First-principles data

Cu diffusion via vacancies in CMo [P-6m2] (on the Mo sublattice, in a pair with one Mo vacancy) was studied in r2SCAN (remark: not checked against measurements), where its binding energy of the solute–vacancy pair (positive values mean binding) equals 0.55 eV.
Within r2SCAN + spin-orbit coupling + Boltzmann transport with a constant relaxation time, Rh2Si2Y [I4/mmm] (r²SCAN geometry) (remark: the same calculation in r2SCAN missed its lab check on Hall coefficients for a constant mean free path) is found to have an ordinary RH at 295 K (H ∥ a, low-field limit, negative if electron-like) of 6.65 ×10⁻¹⁰ m³/C, a 295 K low-field ordinary Hall coefficient (B along c, electrons negative, holes positive) of 6.44 ×10⁻¹⁰ m³/C and an ordinary Hall coefficient R0 in the weak-field limit at 295 K, averaged over directions (negative for electron-like carriers) of 6.58 ×10⁻¹⁰ m³/C.
Within r2SCAN + spin-orbit coupling + Boltzmann transport with a constant mean free path, Br6Rb2Sb [Fm-3m] (r²SCAN geometry) (remark: not checked against measurements; without dispersion, so weakly bound layers or chains may lie too far apart) is found to have a transverse ordinary magnetoresistance Δρ/ρ0 (three-axis mean, B × mean free path = 100 T·nm) of 0.23 %, a transverse ordinary magnetoresistance Δρ/ρ0 (three-axis mean, B × mean free path = 1000 T·nm) of 15 %, an orbital contribution to the longitudinal magnetoresistance at Bλ = 100 T nm, averaged over x, y and z of 0.40 % and an orbital contribution to the longitudinal magnetoresistance at Bλ = 1000 T nm, averaged over x, y and z of 18 %.
Within LAK on r2SCAN geometries, an O atom (bonded to 3 In and 1 Zn at 2.07 to 2.20 Å) in a-InGaZnO (In:Ga:Zn = 4:1:1) (pristine, quenched model 4) (remark: such values missed their lab check; a learned potential made the glass) is found to have a NQCC C_Q for ¹⁷O of -2.66 MHz.
RuO(C6H6)(a) → Ru(C6H6)(a) + O(a) on the Ru(10-11) facet was studied in r2SCAN+rVV10//rev-vdW-DF2 (remark: the same calculation in rev-vdW-DF2 missed its lab check; close to its periodic image, so may depend on the cell's size), where its energy barrier for the surface reaction from the adsorbed initial state equals 0.38 eV.
F diffusion in bulk bcc Mo was studied in r2SCAN (remark: this method missed its lab check), where its overall diffusion activation energy (migration plus any defect formation) equals 0.57 eV.
an adlayer of chd on Al-terminated RuAl(100) (1.61 nm² cell, chd: 1,3-cyclohexadiene) was studied in rev-vdW-DF2, where its work function at a coverage of 2.5 per nm² equals 3.63 eV and its average net Bader charge on each adsorbate at 2.5 nm^-2 equals -1.54 e.
Within LAK on r2SCAN geometries, an O atom (bonded to 3 In and 1 Zn; 3.32 Å from the defect) at an O vacancy holding one H (charge +1; as H on metal; the missing O was bonded to 2 In and 2 Zn; nearest metals Zn at 2.0 Å, In at 2.3 Å, Zn at 2.4 Å, In at 2.5 Å and Zn at 2.9 Å) in a-InGaZnO (In:Ga:Zn = 5:1:6) (remark: such values missed their lab check; a learned potential made the glass) is found to have a NQCC C_Q for ¹⁷O of -2.19 MHz.